First-principles data

1. monoclinic CdBaCs2Br6 (P21/c): r²SCAN+rVV10 cell volume per atom 38.5 Å^3/atom
2. triclinic Co2CdCsCl8 (P-1): r²SCAN+U+rVV10 cell volume per atom 26.1 Å^3/atom
3. monoclinic Pt5Pd5Mn2 (C2/m): DFT-r2SCAN cell volume per atom 14.9 Å^3/atom
4. tetragonal Co2TiZr (P4/mmm): DFT-r2SCAN cell volume per atom 14.9 Å^3/atom
5. Mn6GaAl (P4/mmm): DFT-r2SCAN cell volume per atom 14.2 Å^3/atom
6. rhombohedral BiPt8Ca3 (R3m): DFT-r2SCAN cell volume per atom 18.8 Å^3/atom
7. hexagonal AgMg3Ca2 (P63/mmc): DFT-r2SCAN cell volume per atom 26.0 Å^3/atom
8. Cu5Zn2Al2 (C2/m): DFT-r2SCAN cell volume per atom 12.5 Å^3/atom
9. tetragonal GaInPd2 (P4/mmm): DFT-r2SCAN cell volume per atom 16.0 Å^3/atom
10. LaRh2PtB (P4/mmm): DFT-r2SCAN cell volume per atom 15.9 Å^3/atom
11. rhombohedral HoDy3Li4Te8 (R-3m): r²SCAN+rVV10 cell volume per atom 28.2 Å^3/atom
12. rhombohedral AlCu4Sc2La (R-3m): DFT-r2SCAN cell volume per atom 18.6 Å^3/atom
13. Pt12CuZn3 (P4/mmm): DFT-r2SCAN cell volume per atom 14.7 Å^3/atom
14. YNiZnGa2 (I-4m2): DFT-r2SCAN cell volume per atom 17.0 Å^3/atom
15. monoclinic ThBaLi2Br8 (P2/m): r²SCAN+rVV10 cell volume per atom 33.6 Å^3/atom
16. orthorhombic Zn2Ni3Y (Cmmm): DFT-r2SCAN cell volume per atom 14.3 Å^3/atom